{"compound": "RhNb3", "space_group": "#223", "system": "substitutional Pd on the Nb site, substituted fraction x = 1/24", "method": "r²SCAN-L", "remark": "doubtful: it includes the strain energy of another functional's geometry", "energy of substitution [eV]": 0.25}
{"compound": "ZnCuAgY3Mg3", "space_group": "#174", "system": "neutral Y monovacancy, pure-element reservoirs, 27-atom supercell", "method": "DFT-LDA", "remark": "doubtful: it includes the strain energy of another functional's geometry", "defect formation enthalpy ΔHf [eV]": 2.64}
{"compound": "Co3Si", "space_group": "Cmcm", "system": "(010) surface, 11.0 Å film", "method": "CHGNet 0.3.0 (machine-learned potential)", "surface energy γ [J/m²]": 1.49}
{"compound": "LuYLa2O6", "space_group": "#146", "system": "neutral Lu-on-La antisite (site 2 of 2), pure-element reservoirs, 30-atom supercell", "method": "r2SCAN meta-GGA", "defect formation enthalpy ΔHf [eV]": -0.40}
{"compound": "Al3YN4", "space_group": "#221", "method": "DFT-LDA", "remark": "doubtful: it includes the strain energy of another functional's geometry", "YN–AlN mixing energy (Fm-3m endmembers as reference) [meV atom⁻¹]": 472.0}
{"compound": "tantalum triselenide (TaSe3)", "space_group": "#11", "method": "rVV10", "N(E) within ~0.4 eV of EF [states/eV per atom]": 0.197}
{"compound": "zinc(II) oxide (ZnO)", "space_group": "#216", "system": "substitutional As on the Zn site, substituted fraction x = 1/16", "method": "DFT (PBEsol)", "energy of substitution [eV]": 2.89}
{"compound": "AuNi8", "space_group": "#139", "method": "r²SCAN+rVV10", "N(E) within ~0.4 eV of EF [states/eV per atom]": 1.175, "spin polarisation near the Fermi level [%]": -75.05, "maximum site-projected spin moment [Bohr magnetons]": 0.808}
{"compound": "BaSc2S3", "space_group": "P-3m1", "system": "(11-20) surface, 5.7 Å film", "method": "r²SCAN+SOC", "N(E) within ~0.2 eV of EF [states/eV per atom]": 0.443}
{"compound": "CuIrSr2O6", "space_group": "#87", "method": "DFT (PBEsol)", "remark": "not the ground state", "C13 [GPa]": 109.6, "C33 [GPa]": 144.9, "C44 [GPa]": 41.86, "maximum site-projected spin moment [Bohr magnetons]": 1.020, "Hill-averaged Poisson ratio": 0.340, "longitudinal wave velocity of the polycrystalline aggregate [km s⁻¹]": 5.208}
{"compound": "Mg2PN3", "space_group": "Cmc21", "system": "Re substituting for Mg, 1 in 16", "method": "HSE06 hybrid DFT", "cell parameter a [angstrom]": 9.734, "unit-cell edge length b [angstrom]": 5.680, "lattice parameter c [angstrom]": 4.679, "average bond length at the dopant site (4 nearest neighbors) [angstrom]": 2.180, "relative variation of the volume per atom [%]": 0.320}
{"compound": "Co2IrNb", "space_group": "#123", "method": "optPBE-vdW", "N(E) within ~0.4 eV of EF [states/eV per atom]": 0.870}